Simulation summary

orthorhombic Hf3ZrCo (Cmmm)
functional: r2SCAN
DOS(EF): 1.01 per eV per atom